Task: estimate the r²SCAN+rVV10 result for the etch step Br(g) → Br (on the site's own Ge), with none of the surface's bonds parted (the first reaction of Br• near the Ge-Ge dimer bond of (*Ge)2(*GeCl)GeCl) on Ge(100) 2×1 with both atoms of every dimer bearing one Cl (A = 1.28 nm² per surface cell) (remark: this method missed its lab check on barriers; a barrierless path may exist; another bond may react more easily; its electronic state is in doubt; semilocal DFT tends to lower or remove radicals' barriers; the etchant has already bound at the start; the saddle covers only part of the step; the saddle may be that of another motion).
Answer: reverse activation energy 0.13 eV

Task: estimate the HSE06-D3(BJ)//r²SCAN+rVV10 with a ωB97M-V cluster correction result for the etch step (*NH)2(*O)SiF + HF(g) + HF(g) → (*NH)2SiF2 + *OH + HF(g) (HF breaking the Si-O back bond, with a second HF as the proton's relay; NH in place of two of the site's O neighbours) on α-cristobalite SiO2(101) surface with 4.9 single silanols/nm² (1.63 nm² slab model) (remark: r2SCAN+rVV10 missed its lab check on barriers; a higher saddle may lie on the way; the saddle covers only a later part of the step; the saddle covers only part of the step).
Answer: reverse barrier height measured from the adsorbed product state 1.25 eV